DFT results

r2SCAN gives tetragonal LaMnGa6 (No. 123) an electron occupation of the 4s subshell per gallium atom of 1.1, a centre of gravity of the occupied Ga 4s states with respect to the Fermi energy of -6.70 eV, an electron occupation of the 4p subshell per gallium atom of 2.1 and a centre of gravity of the occupied Ga 4p states with respect to the Fermi energy of -3.58 eV.

r2SCAN predicts that tetragonal Mn2CrGa (No. 123) has an electron occupation of the 3d subshell per manganese atom of 5.6, a centre of gravity of the occupied Mn 3d states with respect to the Fermi energy of -3.25 eV, an electron occupation of the 3d subshell per chromium atom of 4.9, a centre of gravity of the occupied Cr 3d states with respect to the Fermi energy of -2.61 eV, an electron occupation of the 4s subshell per gallium atom of 1.3 and a centre of gravity of the occupied Ga 4s states with respect to the Fermi energy of -7.21 eV.